[HSE06 hybrid DFT] K2SrPbI6 [Fm-3m], on the lattice of K2CaPbI6: computed band gap = 3.91 eV
[GAM] Zr3In2Ga [P4/mmm], uniaxially strained by -1.5% along [100]: D(E) averaged from about 0.2 eV below to about 0.2 eV above E_F = 0.819 states/eV per atom, strain-induced change in total energy = 2.644 meV per atom, uniaxial tensile stress (negative in compression) = -2.276 GPa
[r2SCAN-L] Nb3Ni2Si3Ge [Cm]: D(E) averaged from about 0.2 eV below to about 0.2 eV above E_F = 0.516 states/eV per atom
[SevenNet-l3i5 (machine-learned potential)] Ti2Nb2MoNi [P4mm]: lowest ω_opt(Γ) (< 0 if imaginary) = 64.80 cm-1